Simulation summary

## Na3SbS2Se2 (Fmm2, #42)
r2SCAN results
hole effective mass m_h* harmonically averaged over directions: 0.830 m_e

## RuSbAs (P21/c)
HSE06 results
computed electronic band gap: 0.00 eV

## Mn2FePt9 (P-3m1, #164)
HSE06 results
computed electronic band gap: 0.00 eV

## chalcopyrite zinc silicon nitride, +3% isotropic strain within the (110) plane
r2SCAN results
remark: without LO-TO splitting
highest phonon wavenumber at q = 0 (without LO–TO splitting): 853 1/cm

## Ti2TaAl (Fm-3m, #225)
rVV10 results
volume per atom: 17.0 Å³ per atom

## ordered MgS0.5Te0.5 (P3m1, #156), +1.5% isotropic strain within the (0001) plane
PET-OMAD-S (machine-learned potential) results
lowest zone-center optical phonon frequency (negative if imaginary): 60.63 1/cm

## Ba2Pd3P (Pmm2, #25)
r2SCAN results
DOS near E_F (about ±0.2 eV): 0.485 states/eV per atom
free-carrier plasma energy averaged over all directions: 3.235 eV
product of resistivity and electron mean free path, averaged over directions: 23.61 10⁻¹⁶ Ω m²

## BaAg2Ge3 (P6/mmm, #191)
PBEsol results
compression modulus: 67 GPa

## MgBiSbF8 (Cm, #8)
vdW-DF2 results
E_form: -2.95 eV per atom

## VPbO2 (R-3m), +3% uniaxial strain along [1-100], other dimensions held
LDA results
total magnetic moment per atom: 0.43 μB per atom

## SrMoS4 (I41/a, #88)
HSE06 results
computed smallest direct gap: 1.628 eV

## Ga3AlP2Sb2 (P3m1)
PBEsol results
E_form: -0.18 eV per atom

## Cl (Cmce), at 8 GPa
optB86b-vdW results
lowest zone-center optical phonon frequency (negative if imaginary): 77.13 1/cm

## Na3HgF6 (R3), at 4 GPa
PBEsol results
volume per atom: 13.4 Å³ per atom

## Zr5Te (Cmmm, #65), pressurized to 8 GPa
MACE-MPA-0 (machine-learned potential) results
volume per atom: 20.8 Å³ per atom

## AlSb (F-43m), +2% biaxial strain in the (111) plane, other dimensions held
PBEsol+SOC results
E_strain: 9.045 meV/atom
average in-plane normal stress (+ tensile, − compressive): 2.402 GPa

## HfSnS4 (Pnc2)
WC results
remark: doubtful: the gap is so narrow that the bands may be crossed or inverted
computed electronic band gap: 0.03 eV

## HgGa2PbCl4 (C2/m, #12)
r2SCAN results
CBM effective mass: 0.41 m_e

## WPt3S8 (P-3m1)
LDA results
remark: doubtful: it relaxed to a cell whose proportions differ from the given one's by over 8%
volume per atom: 17.1 Å³ per atom

## Sr4GeSI2 (P2/m, #10)
HSE06 results
remark: doubtful
hole effective mass m_h* harmonically averaged over directions: 0.421 m_e

## ScInN2 (R3m), -1.5% biaxial strain in the (0001) plane
r2SCAN results
lattice parameter along the a axis: 3.454 angstrom
lattice parameter c: 17.18 angstrom
ρ: 5.272 g/cc
mean nearest-neighbour distance: 2.109 angstrom
shortest In–X distance (X in the first shell): 2.149 angstrom
d_max from In to its first coordination shell: 2.171 angstrom

## HfNb2VC4 (I4/mmm)
TM results
DOS near E_F (about ±0.2 eV): 0.392 states/eV per atom

## ilmenite-type LiNbO3 (R-3), -0.5% biaxial strain in the (0001) plane
PBEsol results
ε_s: 21.6
measured: unstrained LiNbO3 (R3c): static permittivity 28 (single crystal, along polar axis)

## Cs2Al2P2S (C2/m, #12)
r2SCAN results
hole effective mass m_h* harmonically averaged over directions: 0.672 m_e